Within r2SCAN+rVV10, Ga2 O6 Se1 in P4₂/mnm is found to have a shear modulus of 112 GPa and a Young's modulus of 288 GPa.

Within r2SCAN, Cs3 O4 in Fdd2 is found to have a shear modulus of 7 GPa and a Young's modulus of 19 GPa.

Within r2SCAN, parkerite-type Rh₃Bi₂S₂ is found to have a shear modulus of 28 GPa and a Young's modulus of 75 GPa.

Within r2SCAN, Mg1 O5 Zr2 in Cmcm is found to have a shear modulus of 63 GPa and a Young's modulus of 166 GPa.

Co7 O48 Sn1 Sr16 Te8 in P-1 was studied in r2SCAN+U, where its shear modulus equals 60 GPa and its Young's modulus equals 157 GPa.

Rb2Ge2S5 in C2/c was studied in r2SCAN+rVV10, where its shear modulus equals 8 GPa and its Young's modulus equals 20 GPa.

Within PBEsol, Bi5 La3 Mg1 in P6₃/mcm is found to have a shear modulus of 18 GPa and a Young's modulus of 49 GPa.

Within r2SCAN, Heusler LiAg2Sn in Fm-3m is found to have a shear modulus of 19 GPa and a Young's modulus of 52 GPa.

Within r2SCAN, Co2Ge3Se3 in R-3 is found to have a shear modulus of 80 GPa and a Young's modulus of 191 GPa.

elemental manganese in Im-3m was studied in r2SCAN, where its shear modulus equals 54 GPa and its Young's modulus equals 132 GPa. As measured, Mn (I-43m) has a shear modulus of 76.5 GPa and a Young's modulus of 197.7 GPa (polycrystal, 298 K).

Cu7 Si1 Zn4 in P-1 was studied in r2SCAN, where its shear modulus equals 42 GPa and its Young's modulus equals 116 GPa.

Within r2SCAN, La2 N3 Zr1 in P-3m1 is found to have a shear modulus of 94 GPa and a Young's modulus of 237 GPa.

Ga1 In1 S4 Zn1 in I-4 was studied in r2SCAN, where its shear modulus equals 25 GPa and its Young's modulus equals 62 GPa.

Within r2SCAN, F48 Ni1 Ru8 Sr7 in P1 is found to have a shear modulus of 12 GPa and a Young's modulus of 32 GPa.

Within r2SCAN, Ge1 Li1 Te2 in P-1 is found to have a shear modulus of 11 GPa and a Young's modulus of 29 GPa.

Within PBEsol, In3 Se2 Te2 in R-3m is found to have a shear modulus of 16 GPa and a Young's modulus of 42 GPa.

Within r2SCAN, O8 Pb2 Te3 in Cmcm is found to have a shear modulus of 24 GPa and a Young's modulus of 60 GPa.

Cu1 Rh3 Ti2 in P-3m1 was studied in r2SCAN, where its shear modulus equals 70 GPa and its Young's modulus equals 188 GPa.

As1 Te5 Zr4 in C2/m was studied in r2SCAN, where its shear modulus equals 36 GPa and its Young's modulus equals 88 GPa.

olivine Er₂ZnS₄ was studied in r2SCAN+rVV10, where its shear modulus equals 32 GPa and its Young's modulus equals 84 GPa.

Within r2SCAN, Ga1 Hf4 Ni1 in P4/mcc is found to have a shear modulus of 21 GPa and a Young's modulus of 61 GPa.

La3 O7 Sb1 in Cmcm was studied in r2SCAN, where its shear modulus equals 69 GPa and its Young's modulus equals 175 GPa.

rock-salt manganous sulfide was studied in r2SCAN+rVV10, where its shear modulus equals 49 GPa and its Young's modulus equals 124 GPa.

ordered HgSe₀.₇₅S₀.₂₅ in P3₂21 was studied in r2SCAN+rVV10, where its shear modulus equals 14 GPa and its Young's modulus equals 35 GPa.